Q: What does r2SCAN+rVV10 give for ordered Cs2Sn0.5Si0.5P2 (P-42m, no. 111)?
A: The atomic volume is 35 Å³/atom.

Q: What does rev-vdW-DF2 give for SnI2Cl6 (I4/m)?
A: The magnetization M is 0.0 μB/atom.

Task: estimate the r2SCAN+rVV10 result for Br1 In1 (Cmcm, no. 63).
Answer: theoretical density 4.68 g/cm3 and crystal binding energy relative to isolated atoms 2.73 eV/atom
In the lab, it shows a density of 4.96 g/cm³ (orthorhombic).

Q: What does r2SCAN give for Al1 Li1 O6 Si2 (P2_1, no. 4)?
A: The theoretical density is 2.38 g/cm3, the ΔE vs. competing phases is 20 meV per atom and the crystal binding energy relative to isolated atoms is 6.17 eV/atom.
As measured, Al1 Li1 O6 Si2 (spodumene, C2/c) has a density of 3.18 g/cm³ (natural gem).

Task: estimate the r2SCAN+rVV10 result for C4 Ca3 N4 Ru1 (P1, no. 1).
Answer: formation enthalpy -0.6 eV/atom

Task: estimate the r2SCAN result for Ag1 O4 Re1 (P3_121, no. 152).
Answer: magnetization M 0.0 μB/atom

Task: estimate the HSE06 result for KNaNb2O6 (R3).
Answer: calculated band gap 3.8 eV

Task: estimate the r2SCAN+rVV10 result for Br1 Cl3 Pb1 (P-1, no. 2).
Answer: ΔE vs. competing phases 31 meV per atom